Task: estimate the PBEsol result for Ti2CS MAX phase (-2% biaxial strain parallel to (0001)).
Answer: lattice constant a 3.102 Å, lattice constant c 11.28 Å, density 4.940 g/cm³, mean distance to the nearest neighbour 2.204 Å, shortest distance from S to its first shell of neighbours 2.463 Å and longest distance from S to its first shell of neighbours 2.463 Å
When unstrained Ti2CS (MAX phase, P63/mmc) is measured, a = 3.21, c = 11.22 Å. When unstrained Ti2CS (P63/mmc) is measured, the density is 4.6 g/cm³ (polycrystal, spark plasma sintered).

Q: What does PBEsol give for cubic Cs2AgBiBr6 (Fm-3m)?
A: The bulk modulus is 27 GPa.
Experiment gives it a bulk modulus of 27.3 GPa.

Task: estimate the GW (G0W0@PBEsol) result for c-BN (-1% biaxial strain parallel to (111)).
Answer: calculated band gap 6.05 eV
Experiment gives unstrained BN (cubic, F-43m) a band gap of 6.2 eV (indirect).

Q: What does r2SCAN give for L12 YIn3 (under 2 GPa) (remark: doubtful)?
A: The mean Fermi velocity is 7.328 10⁵ m/s.